Computed values

PBE0@PBE predicts that the (010) surface of monoclinic ZrO2 (P21/c) (10.5 Å film) has an electron affinity (EA) of 1.0 eV. In experiments on ZrO2 (phase not stated), the electron affinity is 2.4 eV.
hybrid DFT (HSE06) gives a (10-10) film of GaAl5N6 (about 9 Å thick ({11-20} on the underlying hexagonal axes), with In for the outermost Al) an electron affinity (EA) of 3.6 eV.
DFT (PBEsol) gives a C4 Si3 Ti1(11-20) slab (P3m1) (6.3-Å-thick slab) an electron affinity (EA) of 4.0 eV.
HSE06@PBE predicts that the (110) surface of SnGeO4 (I41md) (4.6 Å film) has an electron affinity (EA) of 5.9 eV.
HSE06@PBE gives the (10-10) surface of wurtzite ZnSe (P63mc) (10.3 Å film) an electron affinity (EA) of 3.6 eV. In experiments on ZnSe (F-43m), the electron affinity is 4.09 eV (300 K).
r²SCAN+rVV10 gives a sheet of BN (P-6m2) (3 layers) an electron affinity (EA) of 1.0 eV. Measurements on BN (cubic, F-43m) find an electron affinity of -0.3 eV.
PBE+D3(BJ) gives a Br1 H4 N1(110) slab (P-43m) (11.2-Å-thick slab) an electron affinity (EA) of 1.8 eV.
DFT (PBE) gives a C1 O1 Sc2(11-20) slab (P-6m2) (5.7-Å-thick slab) an electron affinity (EA) of 2.5 eV.
HSE06@PBE predicts that a sheet of AlGa3Se2S2 (remark: doubtful) has an electron affinity (EA) of 3.3 eV.
HSE06@PBE gives the (100) surface of HfSiO4 (I-4m2) (5.6 Å film) an electron affinity (EA) of 2.3 eV.
DFT (PBE) predicts that an As2 In3 Sb1(11-20) slab (P3m1) (8.8-Å-thick slab) has an electron affinity (EA) of 3.8 eV.
DFT (PBEsol) predicts that an Ag2 S1(010) slab (Cmcm) (10.4-Å-thick slab) has an electron affinity (EA) of 4.6 eV. Measurements on Ag2 S1 (P21/c) find an electron affinity of 3.66 eV.
HSE06@PBE gives a Si(001) slab (C2/m) (d_slab = 17.3 Å, hydrogen termination) an electron affinity (EA) of 3.8 eV.
PBE+D3 gives a 2D form of S1 Se1 Sn1 (Cm) (2-layer) (remark: doubtful) an electron affinity (EA) of 5.5 eV.
hybrid DFT (HSE06) predicts that a Hg1 Te1(110) slab (F-43m) (6.9-Å-thick slab) has an electron affinity (EA) of 4.0 eV. As measured, Hg1 Te1 (F-43m) has an electron affinity of 5.5 eV.
DFT (r2SCAN) predicts that an Al1 As3 Ga1 In1(110) slab (C222_1) (16.5-Å-thick slab) has an electron affinity (EA) of 4.3 eV.